a-InGaO (In:Ga = 2:1), O atom (of a hydroxyl; neighbours In at 2.19 Å (which has 6 O), In at 2.34 Å (6 O), In at 2.49 Å (6 O); H at 0.979 Å; 0.98 Å from the defect) at interstitial H (charge +1; as a hydroxyl; nearest metals In at 2.5 Å, In at 2.7 Å, In at 2.7 Å, In at 2.8 Å and In at 2.9 Å), 1 eV broadening, energy scale calibrated to ZnO's measured peak
functional: r2SCAN with half a core hole
remark: such values missed their lab check; a learned potential made the glass
onset energy of the oxygen K-edge NEXAFS spectrum at the 0.25 Mb level: 532.63 eV
center of mass of the O K-edge XAS spectrum between 528 and 548 eV: 539.71 eV
O K-edge XAS peak position (1st of 3 peaks): 534.1 eV
O K-edge photoabsorption peak location (no. 2 of 3): 540.1 eV
position of the 3rd of 3 oxygen K-edge X-ray absorption peaks: 547.2 eV

amorphous-phase As2Se3, reaction Se-Se + HF → Se-F + H-Se of one molecule with one Se-Se bond, at one 2.35 Å bond picked for a low transition state, for a low product and as typical, with the attacked Se bonded to 1 Se and 1 As, and the leaving Se to 1 Se and 1 As at an angle of 101° to the bond
functional: PBE0-D3(BJ) on r2SCAN+rVV10 geometries
remark: not checked against measurements; a learned potential made the glass
pre-reactive complex energy relative to the separated reactants (free molecule and empty glass): -0.22 eV

cubic yttria in Ia-3, Hf atom occupying an Y lattice site, on the Y site with 6 O neighbours at a mean 2.28 Å, net spin 1 μB at charge 0 and 0 μB at charge -1, in a metastable form at charge -1
functional: r2SCAN
remark: a lower electronic state was found; one charge would lose its carrier to a band; the host also self-traps holes; such energies were too low in their lab check
photon energy of vertical emission on hole capture at charge -1, if radiative: 4.07 eV

diffusion of the pair of substitutional P and a vacancy on Si sites along the (131) twin boundary in C54 TiSi2, with a the shortest axis and c the longest
functional: PBEsol
remark: not checked against measurements
defect segregation energy with respect to bulk TiSi2 (negative = bound): -1.31 eV

InGaZnO4 (amorphous, clean surface), etch step *GaF + HF(g) → *GaF-F + H (on 1 O), where F is shared with In (HF splitting its H-F bond; once the site has reacted with 1 HF), at a site with one Ga that starts bonded to O at 1.87, O at 1.89, O at 1.90, O at 1.94 and F at 2.20 Å, 1.16 nm² cell
functional: r2SCAN+rVV10
remark: one patch of a glass that a learned potential made; the product is barely a minimum; the reference surface relaxed to a lower form
ZPE correction to ΔE_rxn (product relative to separated reactants): 0.11 eV

a free-standing (100) film of 8 cation layers cut from tetragonal (P42/nmc) Hf0.5Zr0.5O2, indexed on a 3.6 × 3.6 × 5.2 Å cell, Hf and Zr in alternate planes, with 1 × (O added as a peroxide) on each face per 37 Å² cell
functional: r2SCAN+rVV10
remark: not checked against measurements; it may have no barrier to the lower form; only metastable; the k-mesh can miss a band edge
electron affinity from the bulk band edge for the surface with the higher vacuum level: 2.22 eV
depth of the bulk conduction band minimum below vacuum on the lower-vacuum-level side: 2.19 eV

Pd2Si in P-62m, Ni migration by the interstitial mechanism
functional: r2SCAN
net atomic charge of Ni from Bader analysis, lowest-energy state: -0.15 e
m_Ni, lowest-energy state: 0 Bohr magnetons
ground-state relaxation volume: 13.1 Å³
closest Ni-Si contact in the lowest-energy structure: 2.30 angstrom
closest Ni-Pd contact in the lowest-energy structure: 2.63 angstrom

HBr over fluorinated rutile GeO2(110) bearing F at 5.6 nm⁻² in terminal and 5.6 nm⁻² in bridging sites, coverage 0.93 per nm², intact
functional: r2SCAN+rVV10 in VASP
remark: not checked against measurements; depends on the slab's thickness
binding energy to the surface (negative if bound): -0.27 eV

A-type lanthana, Cr atom occupying a La lattice site, net spin 3 μB at charge 0 and 4 μB at charge -1
functional: DD-r2SCAN
remark: one vibration describes it poorly; the host also self-traps holes; such values missed their lab check
full width at half maximum of the emission band at 0 K for hole capture at charge -1: 0.35 eV

TaN in P-6m2, Hf migration by the vacancy mechanism, on Ta's site, paired with a vacancy of Ta, rich limits set by the pure elements or spontaneous vacancies, ignoring other compounds
functional: PBEsol on r2SCAN geometries
remark: the same calculation in r2SCAN missed its lab check; diffusion in real samples may be far faster
Ea for diffusion, equilibrium cv, Ta-rich: 7.23 eV
Ea for diffusion, equilibrium cv, N-rich: 4.56 eV

the aqueous reaction H2O + Zn(OH)(TeH)(H2O)2 → Zn(OH)2(H2O)2 + TeH2, undissociated molecules at 1 mol/L in pure water, no explicit solvent
functional: r2SCAN-D4/SMD//B3LYP-D4
remark: checked against only a few measurements
reaction Gibbs energy ΔrG at 25 °C: 69.7 kJ/mol

the reaction H2* → 2 H* on Ir(211) precovered with 1.8 CH2CHCH2 per nm², 1.09 nm² cell
functional: r2SCAN+rVV10//rev-vdW-DF2
remark: the same calculation in rev-vdW-DF2 missed its lab check on clean surfaces' barriers; the saddle is mainly another motion than the bond's breaking; the clean surface's value is doubtful
ΔΔE_TS (covered − clean, each vs. gas phase): 0.08 eV